First-principles data

AgAlTe2 (space group R-3m) was studied in DFT-LDA, where its density of states within about 0.2 eV of the Fermi level equals 0.374 states/eV per atom and its mean Fermi velocity equals 5.258 10⁵ m/s.
Within WC, C54 TiSi2 (space group Fddd) (+2% biaxial strain in the (001) plane) is found to have a density of states within about 0.2 eV of the Fermi level of 0.352 states/eV per atom.
TaGe (space group F-43m) was studied in r2SCAN meta-GGA, where its density of states within about 0.2 eV of the Fermi level equals 0.698 states/eV per atom and its mean Fermi velocity equals 4.244 10⁵ m/s.
Within GGA-PBE, Bi2In2LuAs (space group P-6m2) (at 1 gigapascals) is found to have a density of states within about 0.2 eV of the Fermi level of 0.057 states/eV per atom.
Within r2SCAN meta-GGA, In5Zn (space group R32) is found to have a density of states within about 0.2 eV of the Fermi level of 0.433 states/eV per atom.
Al4NiRhIr2 (space group P4mm) (+2.25% biaxial (001) strain at constant perpendicular cell length) was studied in r²SCAN+rVV10, where its density of states within about 0.2 eV of the Fermi level equals 0.382 states/eV per atom.
Pb7NaK (space group P3m1) was studied in GGA-PBE, where its density of states within about 0.2 eV of the Fermi level equals 0.581 states/eV per atom.
Within GGA-PBE, MoHfN2 (space group P-3m1) ((11-20)-plane biaxial strain: -0.8%) is found to have a density of states within about 0.2 eV of the Fermi level of 0.293 states/eV per atom, a mean Fermi velocity of 3.714 10⁵ m/s, an energy relative to the unstrained cell of 2.823 meV/atom and a mean in-plane stress, positive in tension of -5.214 GPa.
Within revTPSS, MoTiSnTe6 (space group Cm) is found to have a density of states within about 0.2 eV of the Fermi level of 0.495 states/eV per atom.
Within r2SCAN meta-GGA, TiSnS4 (space group Cmmm) is found to have a density of states within about 0.2 eV of the Fermi level of 0.079 states/eV per atom.
Ti2WGe6 (space group C222) was studied in r2SCAN meta-GGA, where its density of states within about 0.2 eV of the Fermi level equals 0.293 states/eV per atom.
Within DFT-LDA, In3TiO6 (space group R3) is found to have a density of states within about 0.2 eV of the Fermi level of 0.378 states/eV per atom and a largest spin moment on one atom of 0.000 μB.
Zr2Hf3B4N (space group R3m) was studied in GGA-PBE, where its density of states within about 0.2 eV of the Fermi level equals 0.363 states/eV per atom.
ordered In0.5Ga0.5P (space group R-3m) was studied in GGA-PBE, where its density of states within about 0.2 eV of the Fermi level equals 0.530 states/eV per atom and its mean Fermi velocity equals 6.947 10⁵ m/s.
Within r2SCAN meta-GGA, InCa3 (space group Fm-3m) ((001)-plane biaxial strain: -1%) is found to have a density of states within about 0.2 eV of the Fermi level of 0.671 states/eV per atom, a mean Fermi velocity of 4.143 10⁵ m/s, an energy relative to the unstrained cell of 0.684 meV/atom and a mean in-plane stress, positive in tension of -0.300 GPa.
Within r2SCAN meta-GGA, a 2D sheet of GeBiInTe4 is found to have a density of states within about 0.2 eV of the Fermi level of 0.289 states/eV per atom.